| crystal | system | theory | remark | log10(sr) at 300 °C, with sr the reactive sticking coefficient without blocking by the layer |
|---|---|---|---|---|
| reaction Rh(acac)(cod)* → Rh(cyclo[CH2CH2CHCHCH2CHCHCH])(acac)* + H* on Rh(111) precovered with 5.1 H per nm² | 1.57 nm² cell, acac: acetylacetonate, cod: 1,5-cyclooctadiene | harmonic transition-state theory on optB88-vdW//rev-vdW-DF2 | the same calculation in rev-vdW-DF2 missed its lab check on clean surfaces' barriers; any barrier to entering the layer is left out; may be too fast, as any rise to the separated fragments isn't counted | 0.0 |
| decomposition of surface-bound NH₃ to surface-bound NH₂ and H on Ru(0001) with 5.9 coadsorbed NH per nm² | 1.02 nm² cell | harmonic transition-state theory on r2SCAN+rVV10//rev-vdW-DF2 | the same calculation in rev-vdW-DF2 missed its lab check on clean surfaces' barriers; any barrier to entering the layer is left out | -3.2 |
| reaction MoH2Cp2* → MoH2(cyclo[CCHCHCHCH])(Cp)* + H* on Mo(110) precovered with 1.1 (Cp) per nm² | 1.75 nm² cell | harmonic transition-state theory on RPBE//rev-vdW-DF2 | may be too fast, as any rise to the separated fragments isn't counted | 0.0 |
| reaction C2H2* → 2 CH* on Ir(111) precovered with 7.8 CH per nm² | 1.03 nm² cell | harmonic transition-state theory on r2SCAN+rVV10//rev-vdW-DF2 | the same calculation in rev-vdW-DF2 missed its lab check on clean surfaces' barriers; the barrier may be too high, as the path starts above the reactants' lowest state; any barrier to entering the layer is left out | 0.0 |